Q: What does an index that was given by hand give for tetragonal Mg2FeAlPO3 [#129] (gap: HSE06) (remark: with an index that was given by hand)?
A: The mask ΔBF between two pitches is 11.5 nm, the thickness needed to block 193 nm light to OD 3 is 92 nm, the contrast of the reticle's dense line/space pattern is 99.9 %, the Re(ñ) of the film at 193 nm is 3.50 and the film k at 193 nm is 1.07.

Q: What does an index that was given by hand give for tetragonal niobium molybdenum boride Nb2MoB2 [#127] (gap: HSE06) (remark: with an index that was given by hand)?
A: The mask ΔBF between two pitches is 8.6 nm, the thickness needed to block 193 nm light to OD 3 is 43 nm, the contrast of the reticle's dense line/space pattern is 92.9 %, the Re(ñ) of the film at 193 nm is 1.62 and the film k at 193 nm is 2.47.

Q: What does an index that was given by hand give for orthorhombic Sc3Pd5 intermetallic [#63] (gap: HSE06) (remark: with an index that was given by hand)?
A: The mask ΔBF between two pitches is 9.7 nm, the thickness needed to block 193 nm light to OD 3 is 71 nm, the contrast of the reticle's dense line/space pattern is 95.0 %, the Re(ñ) of the film at 193 nm is 1.28 and the film k at 193 nm is 1.56.

Task: estimate the Meep, on r2SCAN result for monoclinic scandium bismuth telluride Sc3Bi2Te [#12] (gap: HSE06).
Answer: mask ΔBF between two pitches 8.0 nm and contrast of the reticle's dense line/space pattern 94.7 %

Q: What does an index that was given by hand give for hexagonal Au2HgGa2 intermetallic [#194] (gap: HSE06) (remark: with an index that was given by hand)?
A: The mask ΔBF between two pitches is 13.3 nm, the thickness needed to block 193 nm light to OD 3 is 77 nm, the contrast of the reticle's dense line/space pattern is 94.6 %, the Re(ñ) of the film at 193 nm is 1.02 and the film k at 193 nm is 1.47.

Task: estimate the Meep, on r2SCAN result for cubic scandium gallium oxide Sc3GaO [#221] (gap: HSE06).
Answer: mask ΔBF between two pitches 14.2 nm and contrast of the reticle's dense line/space pattern 92.7 %

Task: estimate the an index that was given by hand result for rhombohedral cobalt titanium oxide CoTiO3 [#148] (gap: HSE06) (remark: with an index that was given by hand).
Answer: mask ΔBF between two pitches 12.2 nm, thickness needed to block 193 nm light to OD 3 159 nm, contrast of the reticle's dense line/space pattern 99.8 %, Re(ñ) of the film at 193 nm 1.75 and film k at 193 nm 0.67

Task: estimate the Meep, on r2SCAN result for rhombohedral sodium cadmium arsenide NaCd4As3 [#166] (gap: HSE06).
Answer: mask ΔBF between two pitches 14.1 nm and contrast of the reticle's dense line/space pattern 93.0 %

Task: estimate the Meep, on PBEsol result for Pt3Bi2Se2 [I213] (gap: HSE06).
Answer: mask ΔBF between two pitches 7.7 nm and contrast of the reticle's dense line/space pattern 94.4 %

Q: What does Meep, on r2SCAN give for B2 CoGa [#221] (gap: HSE06)?
A: The mask ΔBF between two pitches is 5.3 nm and the contrast of the reticle's dense line/space pattern is 95.5 %.

Task: estimate the Meep, on r2SCAN with the gap of HSE06 result for cubic gadolinium titanium oxide Gd2Ti2O7 [#227] (gap: HSE06).
Answer: mask ΔBF between two pitches 13.4 nm and contrast of the reticle's dense line/space pattern 100 %

Task: estimate the Meep, on r2SCAN result for hexagonal scandium tantalum nitride Sc3TaN4 [#194] (gap: HSE06).
Answer: mask ΔBF between two pitches 8.5 nm and contrast of the reticle's dense line/space pattern 99.6 %

Task: estimate the Meep, on r2SCAN result for orthorhombic scandium osmium boride Sc2Os5B4 [#55] (gap: HSE06).
Answer: mask ΔBF between two pitches 5.4 nm and contrast of the reticle's dense line/space pattern 94.0 %

Q: What does Meep, on r2SCAN with the gap of G₀W₀@r2SCAN give for cubic BSb (gap: G0W0)?
A: The mask ΔBF between two pitches is 6.8 nm and the contrast of the reticle's dense line/space pattern is 92.3 %.

Q: What does an index that was given by hand give for MnCoSi4 [I4/m] (gap: HSE06) (remark: with an index that was given by hand)?
A: The mask ΔBF between two pitches is 12.8 nm, the thickness needed to block 193 nm light to OD 3 is 34 nm, the contrast of the reticle's dense line/space pattern is 90.4 %, the Re(ñ) of the film at 193 nm is 1.13 and the film k at 193 nm is 3.18.

Task: estimate the Meep, on PBEsol result for C49 TiSi2 (gap: HSE06).
Answer: mask ΔBF between two pitches 9.8 nm and contrast of the reticle's dense line/space pattern 90.8 %

Q: What does Meep, on r2SCAN+rVV10 give for PdTi2Se4 [C2/m] (gap: HSE06)?
A: The mask ΔBF between two pitches is 7.0 nm and the contrast of the reticle's dense line/space pattern is 96.2 %.